Q: What does r2SCAN give for Ge on the Si site complexed with H at an interstitial site in α-quartz silica (P3_221) (charge +1, C1 symmetry, local vibrational mode: the 2nd highest of 2, a bend or wag of H across its bond to O) (remark: less sure, as it changed much in a smaller cell; may lie within the host's longitudinal optical band)?
A: The fraction of the mode's kinetic energy localized on the defect's H atom is 0.81, the modal KE fraction (O neighbour, 0.99 Å from defect H) is 0.08 and the angle between the c axis and the displacement of the defect H atom is 59 deg.

Q: What does LC-ωPBE-D3(BJ)/SMD//B3LYP-D4 with no outer waters give for the aqueous conversion of [HfF(H2O)7]³⁺ (dodecahedral, singlet) to [HfF(H2O)6]³⁺ (pentagonal bipyramidal, singlet) (balanced by liquid water) (remark: not checked against measurements)?
A: The change in standard Gibbs free energy at 25 °C is 7.4 kJ/mol.

Q: What does transition-state theory with Eckart tunneling on ωB97M-V//ωB97X-D3(BJ) give for the gas-phase addition pathway from WO2Cl2 + H2 to WH(O)(OH)Cl2 (remark: not checked against measurements; may be far slower at low pressure)?
A: The log10 k at 100 °C (high-pressure limit, k in cm³ molecule⁻¹ s⁻¹) is -32.5, the log10 k at 200 °C (high-pressure limit, k in cm³ molecule⁻¹ s⁻¹) is -28.4, the log10 k at 300 °C (high-pressure limit, k in cm³ molecule⁻¹ s⁻¹) is -25.6 and the log10 k at 400 °C (high-pressure limit, k in cm³ molecule⁻¹ s⁻¹) is -23.5.

Task: estimate the r2SCAN with half a core hole result for an O atom (neighbours Ga at 1.86 Å (which has 5 O), Zn at 1.88 Å (5 O), In at 2.10 Å (6 O), Zn at 2.15 Å (5 O)) in a-InGaZnO4 cooled at a rate of 3 × 10¹² K/s (pristine structure from quench run 3, 1 eV line broadening, absolute energy scale set by the measured peak of ZnO) (remark: such values missed their lab check; a learned potential made the glass).
Answer: rising-edge energy at 0.25 Mb in the O K-edge absorption spectrum 532.27 eV, center of gravity of the O K-edge absorption from 528 to 548 eV 539.82 eV, energy of the 1st of 3 peaks in the oxygen K-edge X-ray absorption spectrum 534.4 eV, energy of the 2nd of 3 peaks in the O K-edge XANES 539.3 eV and O K-edge XANES peak position (peak 3 of 3) 541.8 eV

Q: What does r2SCAN on HSE06 geometries give for As on Si's site next to interstitial F in diamond cubic Si (Fd-3m) (charge +1, spin 1/2, about Cs symmetry, nucleus: Si with 3 Si at 2.34 to 2.35 Å and 1 As at 2.39 Å, 3.44 Å from the atom with the most spin) (remark: this charge is never the stable one; probably depends on the cell's size; the isotropic part lacks core polarization)?
A: The Fermi-contact hyperfine coupling a for silicon-29 is -22.2 MHz and the anisotropic ²⁹Si hyperfine constant b (A∥ = a + 2b) is 0.32 MHz.

Task: estimate the CCSD(T) with measured sublimation enthalpies and rev-vdW-DF2's formation energy of the solid result for the formation of solid MoSi2 from MoCl4(g) and 6 SiH2I2(g) with release of SiCl4(g), 3 SiI4(g) and 6 H2(g).
Answer: Δ_rH(298 K) -5.67 eV

Task: estimate the r2SCAN+rVV10 result for charge-compensated Mg-doped tetragonal ZrO2 (P42/nmc) with Mg on 6.25% of cation sites and vacancies on 3.12% of O sites (cell and ions relaxed to zero stress, single Zr30Mg2O62 SQS cell).
Answer: effective coordination number (ECN) of Mg 5.0, mean bond length around Mg 2.073 Å, effective coordination number (ECN) of Zr 6.7, mean bond length around Zr 2.152 Å, effective coordination number (ECN) of O 3.4 and mean bond length around O 2.149 Å

Task: estimate the PBE0-D3(BJ) result for the gas-phase reaction SiMe(OMe)3 + H2O → Si(OH)(OMe)3 + CH4.
Answer: absolute value of the TS imaginary frequency 1217 cm-1, O-H distance of the breaking bond at the TS 1.245 Å, Si-C distance of the breaking bond at the TS 2.164 Å, forming C-H bond length in the transition state 1.349 Å and forming Si-O bond length in the transition state 1.868 Å

Q: What does r2SCAN+rVV10 give for one Ta atom on free-standing monolayer h-BN with a Stone-Wales defect (where it lands from above, in a periodic sheet of 72 atoms) (remark: the atom heals the defect)?
A: The HOMO energy relative to the vacuum level on the atom's side is -3.80 eV and the LUMO energy referenced to vacuum at the atom-bearing face is -2.66 eV.

Task: estimate the CCSD(T)//ωB97X-D3(BJ) result for the OH⁺ + La(OH)2 + 2e⁻ fragmentation channel of gas-phase La(OH)3 under electron impact (remark: not checked against measurements).
Answer: E_th (thermochemical, 0 K) 18.13 eV

Task: estimate the r2SCAN result for a Zn atom (bonded to 5 O; 3.66 Å from the defect) at interstitial H (charge -1; as a hydroxyl; nearest metals Ga at 2.4 Å, Zn at 2.5 Å, In at 3.1 Å, Ga at 3.4 Å and Zn at 3.7 Å) in amorphous multicomponent oxide with In, Ga and Zn cations in a mole ratio of 1:3:2 (remark: not checked against measurements; a learned potential made the glass; it may ionize in a larger cell; metals trap two of the electrons, and in HSE06 such forms are almost never as stable as charge +1; without the cell's charged background, about 0.2 eV higher per unit of positive charge; with the core hole its sign may differ).
Answer: Zn 1s binding energy shift in the initial-state approximation, relative to the Zn mean in the pristine film -0.28 eV and defect-induced initial-state shift in the Zn 1s binding energy of the same atom 0.00 eV

Task: estimate the HSE06 on r2SCAN geometries result for a Ga atom (neighbours O at 1.81, 1.84 and 1.86 Å; nearest metal Ga at 2.84 Å; 1.74 Å from the defect) with the most spin in its sphere at an O vacancy holding one H (charge 0; as H on metal; the missing O was bonded to 3 Ga; nearest metals Ga at 1.6 Å, Ga at 1.7 Å, Ga at 1.9 Å, Zn at 3.2 Å and Ga at 3.3 Å) in amorphous Ga-Zn oxide (Ga:Zn = 5:1) (remark: a learned potential made the glass; this form is never the stable one in HSE06).
Answer: local s spin magnetization inside the PAW sphere 0.087 electrons, l = 1 projected spin population in the atom's PAW augmentation sphere 0.098 electrons and d component of the site-projected spin magnetisation (PAW sphere) 0.012 electrons

Task: estimate the PBEsol ΔSCF on r2SCAN geometries result for Ga on the Al site complexed with a N monovacancy in aluminum nitride (charge +1, atom: N with 3 Al at 1.88 to 1.90 Å and 1 Ga at 1.96 Å, 2.0 Å from the defect) (remark: such values missed their lab check).
Answer: change in nitrogen 1s binding energy from its perfect-crystal value 0.45 eV

Q: What does harmonic transition-state theory on r2SCAN+rVV10//rev-vdW-DF2 give for SiF4* dissociation to SiF3* + F* on Ni-terminated δ-Ni2Si(100) (cell axes ordered b < a < c) (remark: the same calculation in rev-vdW-DF2 missed its lab check on barriers)?
A: The log10 of the forward rate constant in s⁻¹ at 200 °C is 2.5, the log10 of the forward rate constant in s⁻¹ at 300 °C is 4.1, the log10 of the forward rate constant in s⁻¹ at 400 °C is 5.3, the log10 k_b (s⁻¹ per site, unit coverages) at 300 °C is 3.2 and the log10 of the reaction probability per incident gas molecule at 300 °C is -7.5.

Task: estimate the r2SCAN+rVV10 result for a lone copper atom on ruthenium (0001) carrying 25% of a monolayer of oxygen (remark: this method missed its lab check on metal adatoms; the slab's magnetism may be an artefact; the added element's arrangement is assumed).
Answer: adsorption energy referenced to the isolated gas-phase atom (negative if bound) -3.163 eV

Task: estimate the r2SCAN+rVV10 result for an antiparallel bilayer of ZrSe2 sliding from AbC AcB to AbC BaC stacking (at -4% biaxial strain, sites lettered from the bottom, anions in capitals) (remark: not checked against measurements).
Answer: unit-cell parameter frozen at the single-layer value for the imposed strain 3.640 Å, change in electrostatic potential difference across the slab (vacuum above minus vacuum below) -179.8 mV, switchable P_2D (half the absolute change in vertical dipole per area) 0.796 pC/m, layer-layer binding energy 18.42 meV Å⁻², barrier height along the sliding path 12.15 meV per unit cell and E_barrier/A for interlayer sliding 1.059 meV Å⁻²